[r2SCAN+rVV10//rev-vdW-DF2] RuO2(a) → RuO(a) + O(a) on the Ru(0001) surface with a preadsorbed iodine density of 5.9 atoms/nm², slab area 1.02 × 10⁻¹⁴ cm² per cell (remark: the same calculation in rev-vdW-DF2 missed its lab check on clean surfaces' barriers; the barrier may be too high, as the path starts above the reactants' lowest state; any barrier to entering the layer is left out): transition-state energy relative to the gas-phase reactant = -4.09 eV
[rev-vdW-DF2] N2H4* → 2 NH2* on NH-precovered Rh(111) (7.9 NH/nm²), slab area 1.01 × 10⁻¹⁴ cm² per cell (remark: this method missed its lab check on clean surfaces' barriers; the barrier may be too high, as the path starts above the reactants' lowest state; the layer rearranges into a higher form than its reference, and a lower one may exist; any barrier to entering the layer is left out): transition-state energy relative to the gas-phase reactant = 0.25 eV
[r2SCAN+rVV10//rev-vdW-DF2] the reaction CH3OH* → CH3O* + H* on Mo(110) precovered with 2.3 (Cp) per nm², 1.75 nm² cell (remark: the same calculation in rev-vdW-DF2 missed its lab check on clean surfaces' barriers; the barrier may be too high, as the path starts above the reactants' lowest state; any barrier to entering the layer is left out): transition-state energy relative to the gas-phase reactant = -0.43 eV